Calculated properties

According to AFQMC on cohesion (with the RPA's size correction), CuZn2GaTe4 in I-42m has an AFQMC atomization energy per atom of 2.82 eV atom⁻¹ and a correlation fraction of the cohesive energy (E_coh^corr/E_coh) of 49 %.

According to AFQMC on cohesion (with the RPA's size correction), lead metaantimonate in P-31m has an AFQMC atomization energy per atom of 4.349 eV atom⁻¹ and a correlation fraction of the cohesive energy (E_coh^corr/E_coh) of 55 %.

At the AFQMC on cohesion (with the RPA's size correction) level, MgAl2Te2S2 in R-3m shows an AFQMC atomization energy per atom of 3.90 eV atom⁻¹ and a correlation fraction of the cohesive energy (E_coh^corr/E_coh) of 36 %.

At the AFQMC on cohesion (with the RPA's size correction) level, MgMoN2 in P63/mmc shows an AFQMC atomization energy per atom of 5.53 eV atom⁻¹ and a correlation fraction of the cohesive energy (E_coh^corr/E_coh) of 66 %.